## SnHgS₂ (space group R3m)
PET-MAD-S 1.6 (machine-learned potential) results
volume: 26.6 Å³/atom

## In₃Sn (space group Pm3̄m)
N12-SX results
calculated band gap: 0.00 eV
experimental value: In3Sn (I4/mmm): band gap 0 eV (a metal, no gap)